Computed values

an isolated pair of neutral Sc and Hf atoms, lowest electronic state found, positive if the Hf end is positive
functional: scalar-relativistic r2SCAN
μ(R = 0.7 Å): -0.11 D
μ(R = 0.8 Å): -1.18 D
μ(R = 0.9 Å): -0.34 D
μ(R = 1 Å): -0.10 D
μ(R = 1.1 Å): -0.10 D
μ(R = 1.2 Å): -0.15 D

AlCl3/amorphous SiO2 adsorption system, dried surface with strained, exposed silicon and 1.4 free OH per nm², coverage 0.69 per nm², intact
functional: rev-vdW-DF2//r2SCAN+rVV10
remark: the same calculation in r2SCAN+rVV10 missed its lab check; one small patch, and a learned potential made the glass; the surface is metastable, as it has a lower form; at best metastable, as a reacted form is lower in r2SCAN+rVV10
E_ads (vs. ½ Al2Cl6): -0.74 eV